- gaseous Mg(NH2)2, name: diamidomagnesium: CCSD(T)//ωB97X-D3(BJ) (remark: not checked against measurements) vertical ionization energy 8.90 eV, adiabatic ionization energy 8.57 eV, adiabatic electron affinity 0.20 eV, anion vertical detachment energy 0.74 eV
- gaseous Ti(CF3)(OMe)3, name: trimethoxo(trifluoromethyl)titanium: B2GP-PLYP-D3(BJ)//ωB97X-D3(BJ) (remark: not checked against measurements) vertical ionization energy 9.90 eV, adiabatic ionization energy 8.69 eV, vertical electron affinity -0.27 eV, adiabatic electron affinity 0.85 eV, anion vertical detachment energy 1.72 eV
- gaseous Ir(C5Me5)(cod), name: (1,5-cyclooctadiene)(pentamethylcyclopentadienyl)iridium: r2SCAN-D4//ωB97X-D3(BJ) (remark: not checked against measurements) vertical ionization energy 6.40 eV, adiabatic ionization energy 6.06 eV
- gaseous SnH3Me, name: trihydrido(methyl)tin: PBE0-D3(BJ)//ωB97X-D3(BJ) (remark: not checked against measurements) vertical ionization energy 10.50 eV, adiabatic ionization energy 9.41 eV
- gaseous VCl3(OEt), name: trichloro(ethoxo)vanadium: r2SCAN-D4//ωB97X-D3(BJ) (remark: not checked against measurements) vertical ionization energy 8.26 eV, adiabatic ionization energy 7.99 eV, vertical electron affinity 2.20 eV, adiabatic electron affinity 2.81 eV, anion vertical detachment energy 3.21 eV
- gaseous TaO2H, name: hydridodioxotantalum: PBE0-D3(BJ)//ωB97X-D3(BJ) (remark: not checked against measurements) vertical ionization energy 10.48 eV, adiabatic ionization energy (the cation is rearranged) 7.84 eV, vertical electron affinity 2.11 eV, adiabatic electron affinity 2.20 eV, anion vertical detachment energy 2.45 eV
- gaseous Co(SiH3)(CO), name: carbonyl(silyl)cobalt: CCSD(T)//ωB97X-D3(BJ) (remark: not checked against measurements) vertical ionization energy 8.74 eV, adiabatic ionization energy 7.42 eV, vertical electron affinity 1.32 eV, adiabatic electron affinity 1.77 eV, anion vertical detachment energy 1.93 eV
- gaseous As(OEt)2, name: diethoxoarsenic: ωB97M-V//ωB97X-D3(BJ) (remark: not checked against measurements) vertical ionization energy 7.61 eV, adiabatic ionization energy 6.73 eV, vertical electron affinity 0.63 eV, adiabatic electron affinity 0.99 eV, anion vertical detachment energy 1.24 eV
- gaseous TiCl(OH), name: chloro(hydroxo)titanium: PBE0-D3(BJ)//ωB97X-D3(BJ) (remark: not checked against measurements) vertical ionization energy 7.69 eV, adiabatic ionization energy 7.41 eV, vertical electron affinity 0.65 eV, adiabatic electron affinity 0.67 eV, anion vertical detachment energy 0.70 eV
- gaseous ZnH(NiPr2), name: (diisopropylamido)hydridozinc: r2SCAN-D4//ωB97X-D3(BJ) (remark: not checked against measurements) vertical ionization energy 7.25 eV, adiabatic ionization energy 7.03 eV
- gaseous AlCl(OEt), name: chloro(ethoxo)aluminium: r2SCAN-D4//ωB97X-D3(BJ) (remark: not checked against measurements) vertical ionization energy 8.61 eV, adiabatic ionization energy 7.25 eV, vertical electron affinity 1.26 eV, adiabatic electron affinity 1.75 eV, anion vertical detachment energy 2.25 eV
- gaseous HfHCl3, name: trichlorohydridohafnium: B2GP-PLYP-D3(BJ)//ωB97X-D3(BJ) (remark: not checked against measurements) vertical ionization energy 11.49 eV, adiabatic ionization energy 10.67 eV, vertical electron affinity 0.46 eV, adiabatic electron affinity 0.90 eV, anion vertical detachment energy 1.84 eV
- gaseous GeBr, name: bromogermylidyne radical: PBE0-D3(BJ)//ωB97X-D3(BJ) (remark: not checked against measurements) vertical ionization energy 7.44 eV, adiabatic ionization energy 7.34 eV, vertical electron affinity 1.25 eV, adiabatic electron affinity 1.41 eV, anion vertical detachment energy 1.55 eV
- gaseous Ru(dmbd)(CO)2, name: dicarbonyl(2,3-dimethylbutadiene)ruthenium: ωB97M-V//ωB97X-D3(BJ) (remark: not checked against measurements) vertical ionization energy 7.82 eV, adiabatic ionization energy 6.72 eV, vertical electron affinity 0.85 eV, adiabatic electron affinity 1.14 eV, anion vertical detachment energy 1.46 eV
- gaseous SnFI, name: fluoroiodotin: r2SCAN-D4//ωB97X-D3(BJ) (remark: not checked against measurements) vertical ionization energy 9.47 eV, adiabatic ionization energy 9.21 eV, adiabatic electron affinity 1.61 eV
- gaseous MoO2(OMe), name: methoxodioxomolybdenum: ωB97M-V//ωB97X-D3(BJ) (remark: not checked against measurements) vertical ionization energy 9.01 eV, adiabatic ionization energy 8.70 eV, vertical electron affinity 1.67 eV, adiabatic electron affinity 1.91 eV, anion vertical detachment energy 2.03 eV
- gaseous MoF3(NH2), name: amidotrifluoromolybdenum: ωB97M-V//ωB97X-D3(BJ) (remark: not checked against measurements) vertical ionization energy 8.82 eV, adiabatic ionization energy 8.23 eV, vertical electron affinity 0.62 eV, adiabatic electron affinity 1.60 eV, anion vertical detachment energy 2.61 eV
- gaseous Sn(O)H, name: hydridooxotin: ωB97M-V//ωB97X-D3(BJ) (remark: not checked against measurements; spin-contaminated) vertical ionization energy 9.54 eV
- gaseous CH3CHF, name: 1-fluoroethyl radical: B2GP-PLYP-D3(BJ)//ωB97X-D3(BJ) (remark: not checked against measurements) vertical ionization energy 8.55 eV, anion vertical detachment energy 0.78 eV
- gaseous SiF3(NHtBu), name: (tert-butylamino)trifluorosilane: PBE0-D3(BJ)//ωB97X-D3(BJ) (remark: not checked against measurements) vertical ionization energy 9.65 eV, adiabatic ionization energy 9.05 eV
- gaseous LaCl2(NHMe), name: dichloro(methylamido)lanthanum: CCSD(T)//ωB97X-D3(BJ) (remark: not checked against measurements) vertical ionization energy 9.01 eV, adiabatic ionization energy 8.08 eV, vertical electron affinity 0.88 eV, adiabatic electron affinity 0.98 eV, anion vertical detachment energy 1.11 eV
- gaseous Ru(NMe2)2, name: bis(dimethylamido)ruthenium: ωB97M-V//ωB97X-D3(BJ) (remark: not checked against measurements) vertical ionization energy 6.59 eV, adiabatic ionization energy 6.40 eV, vertical electron affinity 0.62 eV
- gaseous Ru(EtCp)(CO)2, name: dicarbonyl(ethylcyclopentadienyl)ruthenium: PBE0-D3(BJ)//ωB97X-D3(BJ) (remark: not checked against measurements) vertical ionization energy 7.01 eV, adiabatic ionization energy (the cation is rearranged) 6.68 eV, vertical electron affinity 1.24 eV, adiabatic electron affinity 1.73 eV, anion vertical detachment energy 2.21 eV
- gaseous AlH(AsH3), name: (arsine)hydridoaluminium: PBE0-D3(BJ)//ωB97X-D3(BJ) (remark: not checked against measurements; the neutral has a lower form) vertical ionization energy 7.33 eV, adiabatic ionization energy 6.93 eV, vertical electron affinity 0.35 eV, adiabatic electron affinity (the anion is rearranged) 2.25 eV
- gaseous InHF, name: fluorohydridoindium: ωB97M-V//ωB97X-D3(BJ) (remark: not checked against measurements) vertical ionization energy 8.74 eV, adiabatic ionization energy 7.66 eV, vertical electron affinity 1.62 eV, adiabatic electron affinity 1.99 eV, anion vertical detachment energy 2.22 eV
- gaseous TeO2F2, name: difluorodioxotellurium: CCSD(T)//ωB97X-D3(BJ) (remark: not checked against measurements) vertical ionization energy 12.81 eV, adiabatic ionization energy 12.21 eV, vertical electron affinity 1.85 eV, anion vertical detachment energy 4.75 eV
- gaseous AuMe(PF3), name: methyl(trifluorophosphine)gold: B2GP-PLYP-D3(BJ)//ωB97X-D3(BJ) (remark: not checked against measurements) vertical ionization energy 9.58 eV, adiabatic ionization energy 9.10 eV, adiabatic electron affinity 0.44 eV, anion vertical detachment energy 3.08 eV
- gaseous Me2O, name: dimethyl ether: B2GP-PLYP-D3(BJ)//ωB97X-D3(BJ) vertical ionization energy 10.12 eV, adiabatic ionization energy 9.82 eV
- gaseous Ga(NEt2)2, name: bis(diethylamido)gallium: r2SCAN-D4//ωB97X-D3(BJ) (remark: not checked against measurements) vertical ionization energy 6.52 eV, adiabatic ionization energy 5.67 eV, vertical electron affinity 0.83 eV, adiabatic electron affinity 1.49 eV, anion vertical detachment energy 1.73 eV
- gaseous SiMe3(CH2Ph), name: (benzyl)trimethylsilane: ωB97M-V//ωB97X-D3(BJ) (remark: not checked against measurements) vertical ionization energy 8.34 eV, adiabatic ionization energy 7.92 eV
- gaseous P(CF3)2, name: bis(trifluoromethyl)phosphorus: PBE0-D3(BJ)//ωB97X-D3(BJ) (remark: not checked against measurements) vertical ionization energy 10.77 eV, adiabatic ionization energy (the cation is rearranged) 8.58 eV, vertical electron affinity 2.40 eV, adiabatic electron affinity 2.65 eV, anion vertical detachment energy 2.92 eV
- gaseous Hf(MeCp)(NMe2)3, name: tris(dimethylamido)(methylcyclopentadienyl)hafnium: ωB97M-V//ωB97X-D3(BJ) (remark: not checked against measurements) vertical ionization energy 7.18 eV, adiabatic ionization energy 6.71 eV